First-principles data

At the GW (G0W0@PBE) level, FeSi-type osmium monosilicide ((111) biaxial strain, ε_∥ = +2%, ε_⊥ = 0) shows a calculated E_g^dir of 0.892 eV. In experiments on unstrained OsSi (P213), the band gap is 0.34 eV (direct). At the LAK level, GeSb2S4 (R3m) (+0.5% uniaxial strain along [0001]) shows a m_e* of 0.28 m_e. At the r2SCAN level, Heusler AlCo₂V shows a cell volume per atom of 11.8 Å^3/atom. At the PBEsol level, monoclinic Pt₄WNb₃Si₄ (Pm) shows a calculated energy band gap of 0.00 eV.